Computed values

Al2InScSb4 in P3m1, 2 + 2 superlattice / HSE06 / calculated band gap 0.0 eV
Al4NiPtAgCo in Pmm2, 2 + 2 superlattice / HSE06 / calculated band gap 0.0 eV
γ′-Co3Nb / PBEsol / calculated band gap 0.0 eV
NiMnZr8 in C2/m, 2 + 2 superlattice / r2SCAN / calculated band gap 0.0 eV